Simulation summary

When an Ag-site vacancy (VAg) in Ag2AlBO4 (I-4) is calculated with the study of a defect (r²SCAN, against HSE06's band edges, with one trapped carrier's self-interaction removed), the defect's formation energy in mid-gap, under the growth that favours it is 0.47 eV.

When Ga on Ge's site in SnGeO4 (Cmmm) is calculated with the study of a defect (r²SCAN, against HSE06's band edges, with one trapped carrier's self-interaction removed), the defect's formation energy in mid-gap, under the growth that favours it is 0.99 eV.

We ran the study of a defect (r²SCAN, against HSE06's band edges) on a H interstitial defect (H_{i}) in Li2Ca2Sn2Te5 (lithium calcium tin telluride) (P-3m1) and found that its defect's formation energy in mid-gap, under the growth that favours it is 1.65 eV.

We ran the study of a defect (r²SCAN, against HSE06's band edges) on Cu on Zn's site in ZnAlPS (Pna21) and found that its defect's formation energy in mid-gap, under the growth that favours it is 0.37 eV.

When a P-for-Se substitution (PSe) in chalcopyrite CuBSe2 (I-42d) is calculated with the study of a defect (r²SCAN, against HSE06's band edges), the defect's formation energy in mid-gap, under the growth that favours it is 0.41 eV.

We ran the study of a defect (r²SCAN+rVV10, against HSE06's band edges, with one trapped carrier's self-interaction removed) on a Hg-site vacancy (VHg) in Sr3Hg9TeS11 (P1) and found that its defect's formation energy in mid-gap, under the growth that favours it is 1.00 eV.

We ran the study of a defect (r²SCAN, against HSE06's band edges) on a N-for-O substitution (NO) in magnesium aluminate (P3m1) and found that its defect's formation energy in mid-gap, under the growth that favours it is 1.29 eV.

When a Br-for-Se substitution (BrSe) in AgZnInSe3 (silver zinc indium selenide) (Cm) is calculated with the study of a defect (r²SCAN+rVV10, against HSE06's band edges), the defect's formation energy in mid-gap, under the growth that favours it is 0.52 eV.

We ran the study of a defect (r²SCAN, against HSE06's band edges) on an O-site vacancy (VO) in Mg3ZnO4 (magnesium zinc oxide) (Cm) and found that its defect's formation energy in mid-gap, under the growth that favours it is 2.27 eV.

We ran the study of a defect (r²SCAN+rVV10, against HSE06's band edges, with one trapped carrier's self-interaction removed) on a S-for-Cl substitution (SCl) in K2PbSnBr2Cl4 (P21/c) and found that its defect's formation energy in mid-gap, under the growth that favours it is -0.02 eV.

When a H interstitial defect (H_{i}) in chalcopyrite zinc silicon phosphide is calculated with the study of a defect (r²SCAN, against HSE06's band edges), the defect's formation energy in mid-gap, under the growth that favours it is 1.71 eV.

We ran the study of a defect (r²SCAN, against HSE06's band edges, with one trapped carrier's self-interaction removed) on N on O's site in Cu5AuGa2Al4O12 (P2/m) and found that its defect's formation energy in mid-gap, under the growth that favours it is 3.12 eV.

We ran the study of a defect (r²SCAN+rVV10, against HSE06's band edges) on interstitial H in Ag2SiAs2 (I-42d) and found that its defect's formation energy in mid-gap, under the growth that favours it is 1.71 eV.

We ran the study of a defect (r²SCAN+rVV10, against HSE06's band edges, with one trapped carrier's self-interaction removed) on a Li-for-Mg substitution (LiMg) in Cs2Mg3Te4 (cesium magnesium telluride) (Ibam) and found that its defect's formation energy in mid-gap, under the growth that favours it is -0.06 eV.

We ran the study of a defect (r²SCAN+rVV10, against HSE06's band edges) on a H interstitial defect (H_{i}) in silicon monoselenide (P21/c) and found that its defect's formation energy in mid-gap, under the growth that favours it is 1.52 eV.

We ran the study of a defect (r²SCAN+rVV10, against HSE06's band edges, with one trapped carrier's self-interaction removed) on Rb on Sr's site in Sr2PBr (R-3m) and found that its defect's formation energy in mid-gap, under the growth that favours it is 1.31 eV.